Simulation summary

At the r2SCAN level, Cd2SnSiO6 in R3 shows a me* of 0.25 m₀.

At the AM05 level, beta-tridymite SiO2 in P63/mmc (+2.4% biaxial strain in the (0001) plane, other dimensions held) shows a me* of 0.93 m₀. In the lab, SiO2 (amorphous) shows an electron mass of 0.5 m_e (film, tunnelling effective mass, thermally grown thin oxide, Fowler-Nordheim tunnelling).

At the RPBE level, Li2Ga2SiGe3O12 in P1 (on the lattice of Li2Al2SiGe3O12) shows a me* of 0.39 m₀.

At the AM05 level, InAlO3 in R-3c shows a me* of 0.29 m₀.

According to LDA, BaAl2ZrO6 in I-42m has a me* of 2.04 m₀.

At the mBJ level, wurtzite CdS in P63mc shows a me* of 0.25 m₀. Experiment gives it an electron mass of 0.21 m_e (average weighted mass).

At the r2SCAN level, WMo3S8 in P-6m2 shows a me* of 0.59 m₀.

At the PBE level, BaSrHfSnO6 in Pmmm (-0.8% uniaxial strain along [010]) shows a me* of 0.34 m₀.